amorphous Ta2O5 with 4.7 OH per nm², Al atom (in C2H5Al; bonded to C, and to 3 O of the surface) of the adsorbed product of the step O-H* + O-AlEt2* → (O)2AlEt* + C2H6 (earlier: AlEt3 monomer binds at O-H and loses Et as C2H6), coverage 0.79 per nm²; r2SCAN+rVV10 (remark: one small patch, and a learned potential made the glass; the surface is metastable, as it has a lower form; the product may have lower forms); bonded Al–C distance 1.95 Å; min. Al-O bond length (to surface) 1.75 Å; maximum Al–O bond distance to the substrate 1.89 Å; height above the topmost non-hydrogen atom of the adsorbate-free surface -1.3 Å
bare Pt(111) surface, Al atom (in CH3Al; bonded to C, and to 3 Pt of the surface) of reacted AlMe3 (split into CH3Al (on Pt) and 2 × CH3 (on Pt)), θ = 0.94 nm⁻²; r2SCAN+rVV10 (remark: other products may be lower); bonded Al–C distance 1.94 Å; min. Al-Pt bond length (to surface) 2.42 Å; maximum Al–Pt bond distance to the substrate 2.45 Å; height above the topmost non-hydrogen atom of the adsorbate-free surface 1.9 Å
Ru(0001)-(1×1)-H with H in all fcc hollows, Al atom (in a molecule with no bond to the surface; bonded to 3 C) of intact adsorbed AlEt3, θ = 0.99 nm⁻²; r2SCAN+rVV10; bonded Al–C distance 1.97 Å; height above the topmost non-hydrogen atom of the adsorbate-free surface 3.6 Å